Computed values

fluorite-type Sn2Pt by r2SCAN meta-GGA → B0 105 GPa
BaMg2AuZn (space group I4mm) by DFT (PBEsol) → B0 43 GPa
Ga5N4Sb (space group Imm2, orthorhombic) by DFT (PBEsol) → B0 121 GPa
Co3PtSi8 (space group Pm-3m) by PET-OMAD-S (machine-learned potential) → B0 159 GPa
MgCd2SSe2 (space group Immm) by PET-MAD-S 1.6 (machine-learned potential) → B0 70 GPa
Pt3Si2 (space group Cmcm, orthorhombic) by PET-OMat-S (machine-learned potential) → B0 203 GPa
Ba4N2HBr (space group R-3m) by PET-OMat-S (machine-learned potential) → B0 33 GPa
rock salt CaSe by DFT-LDA → B0 57 GPa [experiment: bulk modulus 51 GPa]
AlAgMg4 (space group I422, tetragonal) by PET-OMAD-S (machine-learned potential) → B0 50 GPa
SrMg3La2 (space group P4/mmm) by MACE-MPA-0 (machine-learned potential) → B0 32 GPa
Al3CdY3Ge2 (space group P-62m, hexagonal) by DFT (PBEsol) → B0 83 GPa
CaPbF4 (space group P4/mmm, tetragonal) by PET-MAD-S 1.6+D3(BJ) (machine-learned potential) → B0 79 GPa
CrGeF6 (space group R-3, rhombohedral) by DFT (PBEsol) → B0 19 GPa
Cd2MgSeSTe (space group Cm, monoclinic) by DFT (PBEsol) → B0 49 GPa
Hg5S3Te2 (space group Imm2, orthorhombic) by DFT (PBEsol) → B0 50 GPa
PtTa4 (space group R-3m, rhombohedral) by DFT (PBEsol) → B0 229 GPa